{"compound": "HBr adsorbed on chlorinated monoclinic HfO2(-111), with 2.3 terminal Cl and 6.9 bridging Cl per nm²", "system": "coverage 0.76 per nm², intact", "method": "ωB97M-V//r2SCAN+rVV10", "remark": "not checked against measurements", "adsorption energy E_ads (negative = exothermic) [eV]": -0.27}
{"compound": "Co at the fcc Cu Σ5 (210)[001] symmetric tilt GB", "system": "Cu substitutional site, 2.6 Å off the boundary plane, 1 solute/0.86 nm²", "method": "r²SCAN", "remark": "this method missed its lab check", "solute binding energy relative to a substitutional site in bulk Cu, negative if bound [eV]": 0.01}
{"compound": "amorphous In-Ga-Zn-O (In:Ga:Zn = 1:1:2)", "system": "O atom (bonded to 2 In and 2 Zn at 2.01 to 2.37 Å), pristine structure from quench run 2", "method": "r2SCAN with semicore states", "remark": "such values missed their lab check; a learned potential made the glass", "electric quadrupole coupling constant C_Q of the O-17 nucleus [MHz]": -2.79}
{"compound": "otherwise hydrogen-covered Si₀.₇₅Ge₀.₂₅(001)-(2×1) surface", "system": "reaction SiH2Cl2(g) → SiH2Cl* + Cl* (dissociative adsorption) at the two atoms of one dimer (bare Si and bare Si), in-plane supercell area 2.41 nm²", "method": "rev-vdW-DF2//r2SCAN+rVV10", "remark": "not checked against measurements; one random arrangement of the alloy", "adsorption energy before reaction (negative if bound) [eV]": -0.38, "energy of the product relative to the separated reactants [eV]": -2.21}